DFT results

formula & space group & case & theory & remark & result \\
\hline
antipolar Pbca phase of ZrO2 with In substituted on 12.5% of the cation sites and 3.12% of the O sites vacant for charge compensation & - & zero external stress, random alloy modelled by one Zr28In4O62 SQS & LDA & not checked against measurements & short lattice constant of the pseudocubic cell 5.015 Å; intermediate axis length of the pseudocubic unit cell 5.061 Å; length of the longest pseudocubic cell edge 5.201 Å \\
Mo(110) precovered with 0.5 ML O in threefold hollow sites (2×1), with 10.7 F/nm² then adsorbed & - & 1.12 nm² surface cell & rev-vdW-DF2//r2SCAN+rVV10 & a rebuilt layer, which a real surface needn't reach; r2SCAN+rVV10 missed its lab check on level shifts & work function (WF) 6.13 eV; Δφ vs. the unmodified surface 0.81 eV \\
thermal ALD of CoSi2 on Si-terminated CoSi2(111) from Co2(CO)8, then SiHCl3, then H2 & - & doses: 10 Pa for 2 s then 100 Pa for 10 s then 100 Pa for 10 s, with 5 s purges & a mean-field microkinetic model on optB88-vdW//rev-vdW-DF2 (worse than guessing on published processes) & this model missed its lab check; growth from the precursor alone may be false; the model has no sink for the precursor's carbon, so any that stays limits growth; self-limited growth, with solid SiC favoured & net Co atom uptake per ALD cycle at 300 °C 0.91 atoms/nm²; net Si atom uptake per ALD cycle at 300 °C 1.5 atoms/nm² \\
Si-C cleavage by HF(aq) in SiF3-CH2SiH3 (cluster model for SiC or SiCO) & - & 3 extra explicit H2O, [etchant] = 1 M, associative pathway & ωB97M-V/SMD//B3LYP-D4 & this method missed its lab check & Gibbs free energy of activation ΔG‡ at 25 °C for the greatest climb from the reactants or any previously reached minimum 141.4 kJ/mol; log10 of the pseudo-first-order Eyring rate constant per bond in s⁻¹ at 25 °C and 1 mol/L etchant -12.0; log_10 of the per-bond second-order Eyring rate constant (M⁻¹ s⁻¹) at 25 °C in the dilute limit -12.0 \\
gas-phase dissociative ionization e⁻ + Ru(CO)4(PMe3) → Ru(CO)3(PMe3)⁺ + CO + 2 e⁻ & - & - & B2GP-PLYP-D3(BJ)//ωB97X-D3(BJ) & not checked against measurements & thermochemical threshold at 0 K 8.50 eV \\
H-covered Ge(100)-(2×1) at 1 ML (one H per dimer atom) & - & reaction Ge-H* + InMe3 → Ge-InMe2* + CH4 (ligand exchange on a hydrogen-ended surface), 1.28 nm² surface cell & transition-state theory on ωB97M-V//r2SCAN+rVV10 & not checked against measurements & log₁₀ of the rate of crossing the barrier from the gas, per free site, in s⁻¹, at p = 1 Torr and T = 100 °C -8.3; log₁₀ of the rate of crossing the barrier from the gas, per free site, in s⁻¹, at p = 1 Torr and T = 200 °C -6.5; log₁₀ of the rate of crossing the barrier from the gas, per free site, in s⁻¹, at p = 1 Torr and T = 300 °C -5.3; log₁₀ of the rate of crossing the barrier from the gas, per free site, in s⁻¹, at p = 1 Torr and T = 400 °C -4.4; base-10 logarithm of the rate constant (s⁻¹) at 100 °C, with the adsorbed state as the initial state -3.2; base-10 logarithm of the rate constant (s⁻¹) at 200 °C, with the adsorbed state as the initial state 0.2 \\
isolated system of one neutral gallium atom and one neutral rhenium atom & - & lowest electronic state found, relative to the separated-atom limit & scalar-relativistic PBE0 & not checked against measurements; lacks spin-orbit coupling, which matters here & interatomic potential at 1.6 Å 10.97 eV; interatomic potential at 1.8 Å 3.210 eV; interatomic potential at 2 Å 0.077 eV; interatomic potential at 2.2 Å -0.917 eV \\
uncovered Pt(111) substrate & - & one impact of a neutral 6.8 eV Xe atom, approach at 45° from perpendicular, extrapolated incoming path passing two first-layer Pt atoms at 0.97 and 1.34 Å, target temperature 0 K, depth increasing inward from the highest host atom & r2SCAN molecular dynamics & one trajectory, not a mean & r(projectile–nearest atom) at t = 1.3 fs 4.43 Å; r(projectile–nearest atom) at t = 24 fs 3.82 Å; r(projectile–nearest atom) at t = 44.4 fs 3.32 Å; r(projectile–nearest atom) at t = 64.8 fs 2.87 Å; r(projectile–nearest atom) at t = 85.7 fs 2.54 Å; r(projectile–nearest atom) at t = 108.2 fs 2.44 Å \\
alpha-cristobalite SiO2 (101) surface, single silanol coverage 4.9 /nm² & - & reaction O-H* + WF6 → O-WF5* + HF (first ligand exchange), 1.63 nm² surface cell & transition-state theory on r2SCAN+rVV10 & this method missed its lab check on barriers & base-10 logarithm of the rate constant (s⁻¹) at 300 °C, with the adsorbed state as the initial state 4.6; base-10 logarithm of the rate constant (s⁻¹) at 400 °C, with the adsorbed state as the initial state 5.5 \\
tantalum monoboride & Cmcm & - & TASK & not checked against measurements & Sharvin conductance per unit area through the (001) plane 0.554 ×10¹⁵ S/m²; Sharvin conductance per unit area through the (100) plane 0.439 ×10¹⁵ S/m²; Sharvin conductance per unit area through the (010) plane 0.548 ×10¹⁵ S/m²; Sharvin conductance per unit area through the (110) plane 0.456 ×10¹⁵ S/m²; Sharvin conductance per unit area through the (101) plane 0.483 ×10¹⁵ S/m²; Sharvin conductance per unit area through the (011) plane 0.556 ×10¹⁵ S/m² \\
InGaZnO4 (amorphous, low density, 5.24 g/cm³) & - & O atom (bonded to 3 Ga; to 2 Ga and 1 Zn without the defect; 1.89 Å from the defect) at an O vacancy (charge +2; the missing O was bonded to 1 In and 2 Ga; nearest metals Ga at 1.9 Å, Ga at 2.0 Å, In at 2.6 Å, In at 3.0 Å and Zn at 3.5 Å) & HSE06 on r2SCAN geometries & such values missed their lab check; a learned potential made the glass & ¹⁷O QCC (C_Q) 5.69 MHz \\
Y,Sc-codoped t-ZrO2 (P42/nmc) with 3.12% Y and 3.12% Sc on the cation sublattice and 1.56% of O sites vacant for charge compensation & - & zero external stress, random alloy modelled by one Zr30YScO63 SQS & LDA & the same calculation in r2SCAN+rVV10 missed its lab check & ⟨ε^S⟩, static relative permittivity 37.3; lowest principal clamped static permittivity ε^S 21.9; intermediate principal value of the clamped static dielectric tensor 43.3; largest principal static relative permittivity ε^S 46.9 \\
aqueous cleavage of the Ge-Ge bond of GeH2(GeH3)-GeH3 (a cluster model of germanium) by HF with H3O⁺ & - & 3 additional explicit water molecules, 1 M preassociated etchant, direct pathway without adduct formation & PBE0-D3(BJ)/SMD//B3LYP-D4 & this method missed its lab check & free energy of the pre-reaction complex with respect to the isolated reactants at 25 °C 25.9 kJ/mol; free-energy barrier from the separated reactants for Ge–F bond formation and Ge–Ge bond cleavage with 3 hydrogen transfers at 25 °C 178.5 kJ/mol; free energy of the product complex with respect to the isolated reactants at 25 °C 35.5 kJ/mol \\
α-alumina & - & As substitutional on Al, charge -3, spin 1/2, about C1 symmetry, nucleus: O with 4 Al at 1.82 to 2.02 Å, 2.82 Å from the atom with the most spin & r2SCAN on HSE06 geometries & this charge is never the stable one; in a test radical the isotropic part was over 25% off the all-electron value & ¹⁷O hyperfine coupling (A_xx + A_yy + A_zz)/3 -31.6 MHz; oxygen-17 anisotropic hyperfine constant b, defined by A∥ = a + 2b -5.36 MHz \\
gas-phase dissociation Ti(iPr)Cl3⁻ → Ti(iPr)Cl2 + Cl⁻ & - & - & ωB97M-V//ωB97X-D3(BJ) & not checked against measurements & energy of dissociation at 0 K 2.92 eV \\
extra molybdenum atom in amorphous SiOₓ where x = 1.5 & - & q = 0, ensemble mean over amorphous models, lowest-energy site in each & DD-PBE0 on r2SCAN geometries & not checked against measurements; the glass is a bond-switching model & solution energy with a gas-phase Mo atom as reference -1.63 eV \\
wurtzite AlN(0001) film sandwiched between two Pt(110) electrodes under short-circuit boundary conditions & - & 8 cation planes in the film, lattice mismatch taken up by straining the fcc platinum, sharp-interface monodomain model & r2SCAN+rVV10 & the same calculation in HSE06 missed its lab check; an electrode reconstructed & electron SBH at the interface on the tail side of the polarization vector 3.56 eV; electron SBH at the interface on the head side of the polarization vector 3.41 eV; hole injection barrier at the electrode from which the polarization points away 1.36 eV; Φ_p (P pointing toward the interface) 1.51 eV \\
tantalum nitride & P-6m2 & V_Ta–F complex, F coordination: 2 Ta + 4 N & PBEsol on rescaled r2SCAN geometries & not checked against measurements & interstitial F–vacancy binding energy without zero-point correction (positive = attractive) 3.53 eV; trapping energy of interstitial fluorine at the vacancy (positive if trapping is favourable, including r2SCAN zero-point energy) 3.56 eV \\
V_O near the a-HfO2/a-InGaZn4O7 interface & - & 0.2 Å into the amorphous HfO2 from interface 1, total charge 0, reaction: the O vacancy + H2 → 2 H on its cations & r2SCAN & one path at one site in one model; more than one step, with one saddle converged; only H's modes are counted; not checked against measurements & ZPE correction to the forward barrier (H) -0.001 eV; forward-barrier shift from zero-point motion with deuterium -0.001 eV; zero-point correction to the reverse barrier with hydrogen 0.047 eV; zero-point energy correction to the reverse barrier for deuterium 0.033 eV; zero-point energy correction to the reaction energy, with hydrogen -0.048 eV; change in reaction energy due to zero-point energy, deuterated -0.034 eV \\
gas-phase dissociative electron attachment e⁻ + CF3OCF=CF2 → CF2CFO⁻ + CF3 & - & parent molecule: perfluoro(methyl vinyl ether) & ωB97M-V//ωB97X-D3(BJ) & not checked against measurements & thermochemical threshold at 0 K 0.38 eV \\
Y in place of Hf paired with a vacancy of O at the 180° domain wall on (010) in polar orthorhombic (Pca21) Hf0.5Zr0.5O2 & - & with the tetragonal pattern reversed and the polar layers in register, which is locally Pbca, cations ordered in planes that alternate along c, charge +1, defect at (0, 0, 0) and (0.25, -0.25, -0.25) of the non-polar parent's cell, 3-fold O site, one defect per 53 Å² of wall, wall moving with oxygen crossing the cation plane & PBEsol on r2SCAN+rVV10 geometries & not checked against measurements & domain-wall propagation barrier in the absence of the defect, at equal wall area 0.729 eV \\
Ru(0001) with 8.9 F per nm² on its terrace & - & etch step *RuOF2 + *F → RuOF3(g) (the Ru is an adatom, and takes F from the terrace), 1.01 nm² cell & RPBE//r2SCAN+rVV10 & not checked against measurements; the open-shell product is less sure & E_rxn to the isolated products 1.14 eV; desorption energy of the volatile product 1.26 eV \\
the aqueous oxidation of the Si-H bond of SiH(SiH3)2-H (a cluster model of silicon) by HO2⁻ & - & 1 further explicit water, etchant at 1 mol/L, multistep oxidation & r2SCAN-D4/SMD//B3LYP-D4 & this method missed its lab check; in ωB97M-V/SMD it lies below a neighboring minimum, so is no barrier from that side; with so few waters the separated reactants lie too high, so the etchant seems too reactive & relative Gibbs energy of TS1 (Si-O formation, 25 °C, separated reactants taken as zero) 21.7 kJ/mol \\
hydroxylated monoclinic ZrO2(-111), with 4.5 bridging OH per nm², after replacing 3.0 OH per nm² by Cl & - & 1.33 nm² surface cell & HSE06//r2SCAN+rVV10 & - & highest occupied energy level in the top half of the slab with respect to vacuum -7.83 eV; E_LUMO − E_vac for the upper half of the slab -2.81 eV \\